At the r²SCAN+rVV10 level, the reaction CoCp2 → C10H9Co* + H* (by C-H scission; CoCp2 = bis(cyclopentadienyl)cobalt) at a full inhibitor layer of acetic acid (bound by AcOH → C2H3O2* + ½ H2; 6.8 per nm²) on bare Co(0001) (1.47 nm² cell) (remark: an unconfirmed saddle; the inhibitors move aside, over an unknown barrier) shows a Bader charge of the reacting Co atom at the transition state of 0.05 e, a Bader charge of the reacting C atom at the transition state of -0.35 e and a Bader charge of the reacting H atom at the transition state of -0.03 e. At the r²SCAN+rVV10 level, the reaction Ru(tmm)(CO)3 → Ru(tmm)(CO)2* + CO* (with further changes of bonds; Ru(tmm)(CO)3 = tricarbonyl(trimethylenemethane)ruthenium) on bare Si-Co-Si-terminated CoSi₂(111) surface (A = 1.10 nm² per cell) shows a Bader charge of the reacting Co atom at the transition state of -0.65 e, a Bader charge of the reacting Ru atom at the transition state of 0.53 e and a Bader charge of the reacting C atom at the transition state of 0.49 e. At the r²SCAN+rVV10 level, the reaction Co(C5H5)* + H2 → CoH* + CpH on amorphous Al₂O₃ surface with an OH density of 7.2 nm⁻² and chemisorbed O-Co(C₅H₅)* formed when cobaltocene reacts at O-H* and releases CpH (A = 1.11 nm² per cell) (remark: one patch of a glass that a learned potential made; the precursor's own reaction is doubtful; the reference surface isn't in its lowest form; the reference surface relaxed to a lower form; the slab has a lower form; the surface rearranged as it relaxed) shows a Bader charge of the reacting Co atom at the transition state of 0.86 e.